DFT-HSE06 run on AgAl₂GaS₅ (space group P2₁, No. 4) finished: magnetization M = 0.00 Bohr magnetons per atom
DFT-r2SCAN run on Nb₂Si (space group P6₂22, No. 180) finished: magnetization M = 0.00 Bohr magnetons per atom
DFT-r2SCAN run on B₈CrMn (space group P2/m, No. 10) (remark: the magnetic order is undecided) finished: magnetization M = 0.08 Bohr magnetons per atom
DFT-r2SCAN run on BaCuIr₃Sc₄ (space group P4/nmm, No. 129) finished: magnetization M = 0.00 Bohr magnetons per atom
r²SCAN+U+rVV10 run on Na2Li3Fe5O10 (space group P21/m) finished: magnetization M = 0.00 Bohr magnetons per atom
DFT-r2SCAN run on As₄Ca₄Sn (space group P4̄3n, No. 218) finished: magnetization M = 0.00 Bohr magnetons per atom
DFT-HSE06 run on In₃O₆Sc (space group Ia3̄, No. 206) finished: magnetization M = 0.00 Bohr magnetons per atom
DFT-r2SCAN run on Be₄O₅Zn (space group Cmc2₁, No. 36) finished: magnetization M = 0.00 Bohr magnetons per atom
DFT-r2SCAN run on AlFePt₂ (space group I4/mmm, No. 139) finished: magnetization M = 0.85 Bohr magnetons per atom
r²SCAN+rVV10 run on AsTl (space group P3̄m1, No. 164) finished: magnetization M = 0.00 Bohr magnetons per atom
r²SCAN+rVV10 run on CdMg₂N₂ (space group P3̄m1, No. 164) finished: magnetization M = 0.00 Bohr magnetons per atom
DFT-r2SCAN run on MgZn2-type Ru₂Zr finished: magnetization M = 0.00 Bohr magnetons per atom